Computed values

| formula | space group | system | functional | remark | softest optical mode frequency at q = 0 (negative if unstable) [cm⁻¹] |
|---|---|---|---|---|---|
| Hf2ZrS2Se4 | - | two-dimensional (2D) nanosheet, in-plane uniaxial ε = +0.75%, ⊥ shortest lattice translation | DFT-PBEsol | - | 50.25 |
| rock-salt NbC | Fm-3m | +2.4% biaxial strain in the (001) plane | PET-MAD-S 1.6 (machine-learned potential) | - | 375.3 |
| LaF3 | Pnma | -0.5% uniaxial deformation along [100] | DFT-PBE | - | 77.00 |
| AlIn2GaO6 | P-6m2 | - | MACE-MPA-0 (machine-learned potential) | - | 86.29 |
| GeS | - | two-dimensional (2D) nanosheet | DFT (LDA) | doubtful: it relaxed to a cell whose proportions differ from the given one's by over 8% | 77.28 |
| ZrSi5N8 | I-4 | - | PET-OMat-S+D3(BJ) (machine-learned potential) | - | 55.88 |
| MgZnSe2 | Pmc21 | - | MACE-MPA-0 (machine-learned potential) | - | 46.48 |
| Pd4GeSn | P-6m2 | - | MACE-MPA-0 (machine-learned potential) | - | -47.53 |
| PbFI | - | two-dimensional (2D) nanosheet, in-plane εxx = εyy = +1.5% | SevenNet-l3i5 (machine-learned potential) | - | 27.63 |
| Mn3CoO4 | R-3m | - | MACE-MPA-0 (machine-learned potential) | - | 91.46 |
| WMoS2Se2 | - | two-dimensional (2D) nanosheet, in-plane εxx = εyy = +1.5% | PET-OMat-S (machine-learned potential) | - | 110.0 |
| epsilon-CoSi | - | biaxially strained by -1% in the (001) plane | GFN1-xTB (tight binding) | - | 166.8 |
| WAsBr | - | two-dimensional (2D) nanosheet, in-plane εxx = εyy = +1% | PET-OMAD-S (machine-learned potential) | - | 135.7 |
| wurtzite SiGe | P63mc | +2.4% biaxial strain in the (11-20) plane | PET-OMAD-S (machine-learned potential) | - | 75.34 |
| TiTaC2 | Pmmn | - | PET-MAD-S 1.6 (machine-learned potential) | - | 105.4 |
| Zr2CN | P4/mmm | uniaxial [001] strain of +3%, laterally clamped | DFT (LDA) | - | 208.6 |